Q: What does r²SCAN+rVV10 give for Li3Pb2Cl7 (Cmc21)?
A: The average net Bader charge per Li atom is 0.91 e, the average net Bader charge per Pb atom is 1.34 e and the average net Bader charge per Cl atom is -0.77 e.